Formula & Space group & System & Method & Computed band gap [eV] & experiment \\
\hline
orthorhombic scandium tantalate & Cmc21 & (001) plane strained biaxially by +1% & PBE & 3.32 & - \\
fcc thorium & - & face-centered cubic starting structure & PBEsol & 0.00 & band gap 0 eV (a metal, no gap) \\